First-principles data

hybrid DFT (HSE06) run on ordered Cd0.2Hg0.8Te (Imm2), (100) facet, 9.2 Å film finished: E_vac − E_VBM = 5.43 eV
DFT (r2SCAN) run on CdZn2O3 (I-4m2), (100) facet, 5.0 Å film finished: E_vac − E_VBM = 5.63 eV
DFT (r2SCAN) run on In2GaAsSb2 (I-4m2), (100) facet, 4.4 Å film finished: E_vac − E_VBM = 4.95 eV
DFT (LDA) run on NaLuSe2 (R-3m), (11-20) facet, 8.0 Å film finished: E_vac − E_VBM = 5.24 eV
HSE03 run on palladium selenite, atomically thin sheet finished: E_vac − E_VBM = 5.87 eV
DFT (LDA) run on MgAg2SiS4 (I-42m), (100) facet, 5.5 Å film finished: E_vac − E_VBM = 5.98 eV
hybrid DFT (HSE06) run on Ac4CoCl5 (Immm), (100) facet, 8.0 Å film (remark: doubtful: this k-mesh is coarse for a metal) finished: E_vac − E_VBM = 2.76 eV
r²SCAN+rVV10 run on thallium fluoride (Pbcm), atomically thin sheet, 2 layers finished: E_vac − E_VBM = 5.93 eV
r²SCAN+SOC run on KIrSe2 (R-3m), (11-20) facet, 7.7 Å film finished: E_vac − E_VBM = 3.67 eV
DFT (r2SCAN) run on Cu2SiS3, (010) thin film, about 11 Å thick (on the ordered crystal's own axes), with Se for the outermost S finished: E_vac − E_VBM = 4.48 eV
MGGAC run on delafossite ScAgO2 (R-3m), (11-20) surface, 4.8 Å film finished: E_vac − E_VBM = 4.87 eV
vdW-DF3-opt1 run on antifluorite lithium oxide, (110) facet, 8.1 Å film finished: E_vac − E_VBM = 5.13 eV
DFT (r2SCAN) run on CdSnO2 (P21/m), (001) facet, 15.3 Å film finished: E_vac − E_VBM = 5.32 eV
WC run on SnGe4Si (I-4m2), (100) surface, 4.1 Å film, hydrogen-capped finished: E_vac − E_VBM = 4.59 eV
HISS run on PdPS (Pbcn), sheet, 1 layer finished: E_vac − E_VBM = 6.83 eV
rVV10 run on CaTlI3 (P21/m), atomically thin sheet, 3 layers finished: E_vac − E_VBM = 5.95 eV